Computed values

Within rev-vdW-DF2//r2SCAN+rVV10, the reaction O-H* + SiH3(NiPr2) → O-SiH2(NiPr2)* + H2 (first ligand exchange) on α-cristobalite SiO2(101) at a hydroxyl coverage of 4.9 nm⁻² (one OH per silanol Si) (slab area 1.63 nm² per cell) (remark: r2SCAN+rVV10 missed its lab check on barriers) is found to have an E_act (adsorbed reactants → TS) of 1.52 eV, an ETS relative to the separated reactants of 0.72 eV, an activation barrier for the reverse reaction, starting from the adsorbed products of 2.24 eV and an overall barrier for reaction and desorption, taken as the largest uphill energy difference from any earlier to any later state of 1.52 eV.